{"compound": "Zn4Se3Te", "space_group": "Cm", "method": "GGA-PBE", "calculated band gap [eV]": 0.8}
{"compound": "PtAl2 (platinum dialuminide)", "space_group": "Fm-3m", "system": "at the lattice parameters of PtIn2", "method": "PET-OMat-S (machine-learned potential)", "lowest optical phonon at the zone centre (negative if imaginary) [cm⁻¹]": 97.32}
{"compound": "FeCoB2", "space_group": "Pmn2_1", "system": "+1.5% (010) biaxial strain", "method": "MACE-MPA-0 (machine-learned potential)", "energy relative to the unstrained cell [meV/atom]": 4.910, "mean in-plane stress, positive in tension [GPa]": 6.658}
{"compound": "InGaAlSb3", "space_group": "P1", "system": "Imm2 configuration", "method": "GGA-PBEsol", "volume [Å³/atom]": 31}